First-principles data

| crystal | functional | remark | result |
|---|---|---|---|
| single Mo adatom on a single pseudomorphic layer of Ta on W(110) | r²SCAN+rVV10 | the added element's arrangement is assumed | closest Ta separation at the energetically most favourable adsorption site 2.50 angstrom; vertical distance above the outermost atom of the clean surface, at the minimum-energy site 1.87 angstrom; net Bader charge at the lowest-energy adsorption site -0.45 e; adatom spin moment magnitude (Hirshfeld) at the preferred adsorption site 0.00 μ_B |
| isolated Co adatom on Ta(110) | r²SCAN+rVV10 | functionals disagree on its spin | minimum adatom–Ta distance at the TS of the lowest-barrier hop 2.41 angstrom; vertical distance above the clean surface's outermost atom at the saddle of the minimum-barrier hop 1.86 angstrom; QTAIM (Bader) charge at the saddle point of the lowest-barrier hop -0.45 e; absolute value of the Hirshfeld-projected spin moment on the adatom, easiest-hop TS 1.86 μ_B |